Q: What does mBEEF give for a cadmium dopant on a thallium site in KTl2TaSe4 in I-42m (doped with 12.5% cadmium) (remark: doubtful)?
A: The cell spin magnetic moment is 0.998 Bohr magnetons and the maximum site-projected spin moment is 0.220 Bohr magnetons.

Task: estimate the vdW-DF-cx result for a platinum dopant on a lithium site in LiLa2FeO6 in R-3 (on 1 of 4 sublattice sites) (remark: not the ground state; doubtful: the moment doesn't fit the electron count, so bands are partly filled on this k-mesh).
Answer: cell spin magnetic moment 14.72 Bohr magnetons and maximum site-projected spin moment 3.064 Bohr magnetons

Q: What does DFT-PBEsol give for Zn substituting for Ga (site 4 of 4) in Ga4Al2P3Sb3 in P3m1 (1 in 12) (remark: doubtful)?
A: The cell spin magnetic moment is 0.165 Bohr magnetons and the maximum site-projected spin moment is 0.019 Bohr magnetons.

Q: What does DFT-r2SCAN give for an indium dopant on a silicon site in Mg2SiO4 in P-3m1 (doped with 25% indium)?
A: The cell spin magnetic moment is 1 Bohr magnetons and the maximum site-projected spin moment is 0.264 Bohr magnetons.

Task: estimate the SCAN+rVV10 result for a silver dopant on a zinc site (site 2 of 2) in Mg4Zn3O7 in I4/mmm (doped with 6.67% silver).
Answer: cell spin magnetic moment 1 Bohr magnetons and maximum site-projected spin moment 0.415 Bohr magnetons

Q: What does TM give for a tungsten dopant on a silver site in chalcopyrite AgAlTe2 (on 1 of 8 sublattice sites) (remark: doubtful: a missing or small moment may come from starting with too little spin, or none)?
A: The cell spin magnetic moment is 1.001 Bohr magnetons and the maximum site-projected spin moment is 0.481 Bohr magnetons.

Q: What does mTASK give for a neutral vacant phosphorus site (next to 1 Al, 2 Ga and 1 In) in ordered In0.5Ga0.25Al0.25P in Pc (periodic cell with 32 atoms)?
A: The cell spin magnetic moment is 1 Bohr magnetons and the maximum site-projected spin moment is 0.232 Bohr magnetons.

Task: estimate the r2SCAN+rVV10 result for a neutral arsenic self-interstitial in CsMg2Cd2As3 in Pmmm (periodic cell with 32 atoms) (remark: doubtful).
Answer: cell spin magnetic moment 0.337 Bohr magnetons and maximum site-projected spin moment 0.065 Bohr magnetons

Task: estimate the DFT (LDA) result for a neutral vacant arsenic site in AsOF in P21 (periodic cell with 36 atoms).
Answer: cell spin magnetic moment 1 Bohr magnetons and maximum site-projected spin moment 0.322 Bohr magnetons

Task: estimate the DFT-r2SCAN result for a tantalum dopant on a neptunium site in fluorite NpO2 (on 1 of 8 sublattice sites).
Answer: cell spin magnetic moment 22 Bohr magnetons and maximum site-projected spin moment 2.802 Bohr magnetons

Task: estimate the DFT-PBEsol result for a bismuth dopant on a calcium site in CsCaHF2 in P4/mmm (on 1 of 6 sublattice sites).
Answer: cell spin magnetic moment 1 Bohr magnetons and maximum site-projected spin moment 0.171 Bohr magnetons

Task: estimate the HISS result for a neutral vacant iron site in Fe2CoGa in P4/mmm (periodic cell with 32 atoms).
Answer: cell spin magnetic moment 58.01 Bohr magnetons and maximum site-projected spin moment 3.259 Bohr magnetons

Q: What does TASK give for an iodine dopant on a sulfur site (site 2 of 3) in enargite-type Cu3PS4 (on 1 of 16 sublattice sites)?
A: The cell spin magnetic moment is 1 Bohr magnetons and the maximum site-projected spin moment is 0.196 Bohr magnetons.

Task: estimate the DFT-r2SCAN result for a cadmium dopant on a gallium site in Rb3GaF6 in P-1 (on 1 of 4 sublattice sites).
Answer: cell spin magnetic moment 1 Bohr magnetons and maximum site-projected spin moment 0.202 Bohr magnetons

Q: What does r2SCAN+rVV10 give for a neutral vacant nitrogen site (site 1 of 2) in CoN2O2I in Pnma (periodic cell with 48 atoms)?
A: The cell spin magnetic moment is 3 Bohr magnetons and the maximum site-projected spin moment is 1.992 Bohr magnetons.

Q: What does DFT-PBEsol give for a neutral vacant oxygen site in Ir2HgO6 in P-31m (periodic cell with 27 atoms) (remark: doubtful: two programs disagree under PBEsol)?
A: The cell spin magnetic moment is 0.150 Bohr magnetons.